DFT results

Formula & Space group & System & experimental value & Functional & Static dielectric constant \\
\hline
rhombohedral InBN₂ & R3m & lattice parameters set to GaBN₂ values & - & PBEsol & 16 \\
Al2O3 & Pbca & - & Al2O3 (α (corundum), R-3c): static permittivity 9.6 (298 K, 99% Al2O3 ceramic) & PBEsol & 11 \\